DFT results

Calculations on TaNi2Pt (I4/mmm) with r2SCAN yield a magnetic moment of 0.00 μB/atom.